DFT results

Crystal	Space group	Theory	Result
triclinic InMnBi2O6	P1	HSE06 hybrid DFT	maximum absolute site-projected moment within Mn spheres 3.34 Bohr magnetons
rhombohedral Co3Te8	R-3	HSE06 hybrid DFT	maximum absolute site-projected moment within Co spheres 1.02 Bohr magnetons; maximum absolute site-projected moment within Te spheres 0.14 Bohr magnetons